Simulation summary

[DFT-r2SCAN] SrMgZn2Ge2 in P-3m1: average Bader volume per Sr atom = 19.8 Å3, average Bader volume per Mg atom = 6.5 Å3, average Bader volume per Zn atom = 19.3 Å3, average Bader volume per Ge atom = 29.9 Å3
[r2SCAN+rVV10] Cs2RbBr3 in Immm: formation energy from the elements = -2.00 eV/atom
[DFT-r2SCAN] Fe3Ge2 in R-3m: Fe 3d PDOS per atom integrated over occupied states = 6.8, band center ε_3d − E_F of occupied Fe states = -2.78 eV, Ge 4s PDOS per atom integrated over occupied states = 1.5, band center ε_4s − E_F of occupied Ge states = -9.32 eV, Ge 4p PDOS per atom integrated over occupied states = 3.0, band center ε_4p − E_F of occupied Ge states = -3.92 eV
[DFT-r2SCAN] BaGa₂MgSi in #44: mean imaginary dielectric constant ε₂ due to interband transitions at wavelengths of 800 to 2500 nm = 26
[DFT-r2SCAN] AlGaTi in #63: average Bader volume per Ti atom = 11.7 Å3, average Bader volume per Ga atom = 19.2 Å3, average Bader volume per Al atom = 16.6 Å3
[r2SCAN+rVV10] MoTe2 in C2/m: calculated band gap E_g = 0.00 eV [observed: MoTe2 (phase not stated): band gap = 1.0 eV (bulk)]
[DFT-r2SCAN] CaIn₆Sn₅ in #71: reflectivity at 450 nm = 84 %, reflectivity at 550 nm = 84 %, reflectivity at 633 nm = 82 %, reflectivity at 650 nm = 82 %
[DFT-r2SCAN] C14 ZrAl2 in P63/mmc: interband ε_2 at 3 eV = 19, interband ε_2 at 5 eV = 12
[DFT-r2SCAN] MgNi4P2 in R-3m: formation energy from the elements = -0.47 eV/atom
[r2SCAN+U] F₈Mn₂Zr in #82: Néel temperature = 10 K, mean-field transition temperature T_MF = 18 K, Curie-Weiss temperature θ_CW = -21 K, magnon energy bandwidth = 2.0 meV, largest spin-wave velocity = 0.64 km/s, lowest spin-wave speed c_min = 0.33 km/s
[DFT-r2SCAN] AlPd₃Pt₂ in #65: reflectivity at 450 nm = 61 %, reflectivity at 550 nm = 65 %, reflectivity at 633 nm = 68 %, reflectivity at 650 nm = 69 %
[r2SCAN+rVV10] Ba₂GaN in #62: formation energy from the elements = -0.64 eV/atom